DFT results

a model fitted to full electron-phonon transport (PBEsol, on bands fitted to HSE06's) run on ZnCdSe2 in #156, carriers: electrons finished: best power factor with electrons, as a mean over directions, by a model fitted to full matrix elements = 5.9 μW/(cm K²)
a model fitted to full electron-phonon transport (PBEsol, on bands fitted to HSE06's) run on GeBr2Cl2 in #216, carriers: electrons finished: best power factor with electrons, as a mean over directions, by a model fitted to full matrix elements = 2.3 μW/(cm K²)